Crystal	Symmetry	System	Functional	Remark	Result
gaseous NiF(dmamp)	-	name: (1-dimethylamino-2-methyl-2-propoxo)fluoronickel	ωB97M-V without VV10//ωB97X-D3(BJ)	-	net dipole moment 4.83 D
the reaction CH3C(CH2)C(CH3)CH3* → dmbd* + H* on Ru/Si-terminated CsCl-type RuSi(110)	-	dmbd: 2,3-dimethylbutadiene	RPBE//rev-vdW-DF2	-	E_a from the adsorbed reactant 0.65 eV
clean tungsten (110) surface	-	reaction [C2H5O]* + HfCp2Me2 → Me* + [C2H5O]Hf(C5H5)2Me (HfCp2Me2 = bis(cyclopentadienyl)dimethylhafnium) at a full inhibitor layer of ethanol (bound by EtOH → C2H5O* + ½ H2; 6.7 per nm²), lateral cell area: 1.48 nm²	optB88-vdW//r2SCAN+rVV10	not checked against measurements; the separated products may be too high	reaction energy including product desorption, relative to the separated reactants 0.51 eV
niobium trialuminide (NbAl3)	No. 139	(103) slab, outer planes as cut: Al/Nb/Al/Al at depths of 0.0/0.6/1.2/1.7 Å, axes: 3.8 × 3.8 × 8.6 Å	RPBE//rev-vdW-DF2	not checked against measurements	E_vac − E_F 4.19 eV